Simulation summary

[r2SCAN+rVV10] amorphous GeSe, reaction Ge-Ge + H2S → Ge-SH + H-Ge of one molecule with one Ge-Ge bond, at one 2.6 Å bond picked for a low transition state, with the attacked Ge bonded to 2 Se and 1 Ge, and the leaving Ge to 2 Se and 2 Ge at angles of 103°, 110° and 127° to the bond, at the transition state (remark: a learned potential made the glass; other bonds change too): Bader effective charge of the Ge being attacked = 0.74 e, Bader charge on the leaving Ge atom = 0.63 e, net atomic charge of the molecule's S from Bader analysis = -0.27 e, QTAIM charge of the transferred H atom = -0.02 e
[r2SCAN+rVV10] amorphous phase of GeSe2, reaction Ge-Se + H2O → Ge-OH + H-Se of one molecule with one Ge-Se bond, product of attack on a representative 2.4 Å Ge–Se bond, attacked Ge initially coordinated by 4 Se, leaving Se by 2 Ge at 101° to that bond (remark: a learned potential made the glass): Bader effective charge of the Ge being attacked = 1.36 e, Bader charge on the leaving Se atom = -0.19 e, net atomic charge of the molecule's O from Bader analysis = -1.27 e, QTAIM charge of the transferred H atom = -0.03 e